Calculated properties

the gas-phase dissociative ionization e⁻ + SiCpF → SiCp⁺ + F + 2 e⁻; PBE0-D3(BJ)//ωB97X-D3(BJ) (remark: not checked against measurements); 0 K thermochemical limit for the reaction: 11.11 eV
gas-phase dissociative electron attachment e⁻ + TeEt2 → TeEt + C2H5⁻; B2GP-PLYP-D3(BJ)//ωB97X-D3(BJ) (remark: not checked against measurements); 0 K thermochemical limit for the reaction: 2.43 eV
the gas-phase dissociative ionization e⁻ + SiH(NiPr2) → Si(NiPr2)⁺ + H + 2 e⁻; r2SCAN-D4//ωB97X-D3(BJ) (remark: not checked against measurements); 0 K thermochemical limit for the reaction: 9.02 eV
gas-phase DEA reaction SnOF + e⁻ → SnO⁻ + F; r2SCAN-D4//ωB97X-D3(BJ) (remark: not checked against measurements); 0 K thermochemical limit for the reaction: 2.39 eV
the gas-phase dissociative ionization e⁻ + SiH3(OiPr) → SiH2(OiPr)⁺ + H + 2 e⁻; B2GP-PLYP-D3(BJ)//ωB97X-D3(BJ) (remark: not checked against measurements); 0 K thermochemical limit for the reaction: 10.53 eV
process RhH(PF$_3$)$_3$(g) + e⁻ → Rh(PF$_3$)$_3$(g) + H⁺(g) + 2e⁻; PBE0-D3(BJ)//ωB97X-D3(BJ) (remark: not checked against measurements); 0 K thermochemical limit for the reaction: 16.69 eV
dipolar dissociation (DD) channel e⁻ + InCl$_2$(AsH$_3$) → Cl⁻ + [InCl(AsH$_3$)]⁺ + e⁻ (gas phase); ωB97M-V//ωB97X-D3(BJ) (remark: not checked against measurements); 0 K thermochemical limit for the reaction: 6.86 eV
dissociative electron capture by gaseous GeH$_3$(SH) to give GeH$_2$(SH) + H⁻; B2GP-PLYP-D3(BJ)//ωB97X-D3(BJ) (remark: not checked against measurements); 0 K thermochemical limit for the reaction: 2.86 eV
gas-phase ion-pair formation e⁻ + ZnCl(NMe2) → ZnCl⁻ + NMe2⁺ + e⁻; CCSD(T)//ωB97X-D3(BJ) (remark: not checked against measurements; a ground state's spin is unsure; the ion is taken intact, though it has a lower isomer); 0 K thermochemical limit for the reaction: 9.88 eV
gas-phase ion-pair formation e⁻ + MoCp2(OH) → MoCp(OH)⁺ + Cp⁻ + e⁻; ωB97M-V//ωB97X-D3(BJ) (remark: not checked against measurements); 0 K thermochemical limit for the reaction: 7.62 eV
gas-phase ion-pair process e⁻ + Sn(SH)$_2$ → Sn(SH)⁺ + SH⁻ + e⁻; ωB97M-V//ωB97X-D3(BJ) (remark: not checked against measurements); 0 K thermochemical limit for the reaction: 7.82 eV
gas-phase dissociative ionization e⁻ + Nb(NtBu)H2 → Nb(NtBu)H⁺ + H + 2 e⁻; CCSD(T)//ωB97X-D3(BJ) (remark: not checked against measurements; some of this molecule's thresholds have a large triples correction); 0 K thermochemical limit for the reaction: 9.56 eV
the gas-phase dissociative electron attachment e⁻ + ZnCl(OCH2CF3) → ZnCl + OCH2CF3⁻; r2SCAN-D4//ωB97X-D3(BJ) (remark: not checked against measurements); 0 K thermochemical limit for the reaction: 1.19 eV
process TaH$_5$(g) + e⁻ → TaH$_4$(g) + H⁺(g) + 2e⁻; PBE0-D3(BJ)//ωB97X-D3(BJ) (remark: not checked against measurements); 0 K thermochemical limit for the reaction: 16.23 eV
gas-phase dissociative ionization e⁻ + Hdmap → dmap⁺ (rearranged) + H + 2 e⁻, parent molecule: 1-dimethylamino-2-propanol, dmap: 1-dimethylamino-2-propoxyl radical; B2GP-PLYP-D3(BJ)//ωB97X-D3(BJ) (remark: this method's mean absolute error is over its lab check's limit); 0 K thermochemical limit for the reaction: 9.10 eV
gas-phase dissociative ionization e⁻ + Cu(vtms) → Cu + SiMe3(vinyl)⁺ + 2 e⁻, vtms: vinyltrimethylsilane; PBE0-D3(BJ)//ωB97X-D3(BJ) (remark: not checked against measurements); 0 K thermochemical limit for the reaction: 9.30 eV